DFT results

We ran r2SCAN on NaFe(CN2)2 in Pnnm and found that its site magnetic moment (max.) is 3.82 Bohr magnetons, its spontaneous magnetization is 0.00 T and its energy of the lowest non-ferromagnetic order relative to the ferromagnetic state is -98 meV per magnetic atom.
When Cs2AuOBr in C2221 is calculated with HSE06, the computed energy gap is 2.80 eV.
When Na2B3O in I4/mmm is calculated with r2SCAN+rVV10, the volume is 10.0 Å³ per atom.
We ran HSE06 on Th3PaO8 in R-3m and found that its computed min. direct gap is 2.13 eV and its density is 10.19 g/cm^3.
When Ca3Rh4Si4 in I-43m is calculated with r2SCAN, the volume is 18.4 Å³ per atom.
When Ti3Pt3ZnSb2 in P3m1 is calculated with r2SCAN, the computed min. direct gap is 0.19 eV.
When monoclinic barium bismuth oxide in C2/m is calculated with r2SCANh, the computed energy gap is 0.88 eV.
We ran r2SCAN on LiZnBO3 in P-1 and found that its net magnetic moment μ is 0.00 μB per atom.
We ran HSE06 on Na2PdF4 in P21/c and found that its computed min. direct gap is 3.58 eV.
When Nd2N3 in I-43d is calculated with r2SCAN+rVV10, the volume is 14.0 Å³ per atom.
When MnFeVO4 in P4122 is calculated with r2SCAN+U, the net magnetic moment μ is 0.29 μB per atom.
We ran PBE on TiNb2 in P4/nmm and found that its net magnetic moment μ is 0.00 μB per atom.
When SbAs3 in R3 is calculated with r2SCAN+rVV10, the density is 5.59 g/cm^3, the energy above the convex hull of competing phases is 52 meV per atom and the cohesive energy (E_coh) is 2.95 eV atom⁻¹.
We ran r2SCAN on CeNi3Al6 in P6/mmm and found that its computed energy gap is 0.00 eV.
We ran r2SCAN on CaMnCoGe2 in P4/mmm and found that its net magnetic moment μ is 0.00 μB per atom.
We ran the learned potential PET-MAD, at its own relaxed structure and not DFT's on Sc2Ta2B5C in Cmcm and found that its MLIP-relaxed volume is 10.50 Å³ per atom, its ML-potential energy of formation for structures optimised with the same potential is -0.846 eV atom⁻¹ and its ML-potential decomposition energy (negative if stable, all structures relaxed with the same potential) is 68 meV per atom.
When CaCu2As2 in I4/mmm is calculated with r2SCAN+rVV10, the enthalpy of formation is -0.56 eV atom⁻¹.
When KV3As5 in P6/mmm is calculated with the learned potential PET-OMATPES, at its own relaxed structure and not DFT's, the MLIP-relaxed volume is 21.81 Å³ per atom, the ML-potential energy of formation for structures optimised with the same potential is -0.465 eV atom⁻¹ and the ML-potential decomposition energy (negative if stable, all structures relaxed with the same potential) is 122 meV per atom.
When VCo2IrH in P42/mmc is calculated with r2SCAN, the enthalpy of formation is -0.10 eV atom⁻¹.
When CrSeI in F-43m is calculated with r2SCAN, the site magnetic moment (max.) is 3.01 Bohr magnetons, the spontaneous magnetization is 0.42 T and the energy of the lowest non-ferromagnetic order relative to the ferromagnetic state is 4 meV per magnetic atom.
We ran PBE on PrFe4B4 in P42/n and found that its volume is 10.6 Å³ per atom.
We ran r2SCAN on Re4CoOs3 in Amm2 and found that its density is 20.54 g/cm^3, its cohesive energy (E_coh) is 7.46 eV atom⁻¹ and its N(EF) is 0.65 per eV per atom.
We ran r2SCAN on W9O25Cl4 in P-1 and found that its density is 4.37 g/cm^3 and its cohesive energy (E_coh) is 6.03 eV atom⁻¹.
We ran PBE on NaBa2BrF4 in P4/mmm and found that its net magnetic moment μ is 0.00 μB per atom.